crystal, symmetry, case, method, remark, result
BF5Sr, "Amm2, orthorhombic", -, PET-MAD-S 1.6 (machine-learned potential), -, volume 12.2 Å³ per atom
CoO6PtSr2, -, "(100) film, about 8 Å thick, with S for the outermost O", HSE, doubtful, electron affinity 6.18 eV
CsO2Tl, "R-3m, rhombohedral", "(11-20)-oriented surface, 3.5 Å film", HSE, -, electron affinity 1.88 eV
Ga2GeSiSr3, "C2, monoclinic", "Sb_{Ge}, 1 in 5", r²SCAN, -, lattice constant a 6.386 Å; lattice constant b 19.02 Å; lattice constant c 4.201 Å; mean distance from the doped site to its 2 nearest neighbours 2.727 Å; change in volume per atom 0.962 %
IrTaTi2, "P4/mmm, tetragonal", -, PBEsol+DMFT, -, largest lasting moment of a d shell in the paramagnet 0.113 μB; largest instantaneous moment of a d shell 1.593 μB; mass enhancement of the quasiparticles 1.093
ordered Ta0.6Nb0.4W, "P2/m, monoclinic", -, HISS, -, density of states within about 0.4 eV of the Fermi level 0.658 states/eV per atom
Mo2Se4Te2W, "Cm, monoclinic", -, rev-vdW-DF2, -, formation energy -0.47 eV per atom
strontium zirconium selenide (SrZrSe3), "Pnma, orthorhombic", -, TM, -, computed widest gap near the Fermi level 0.256 eV; computed gap between filled and empty levels 0.256 eV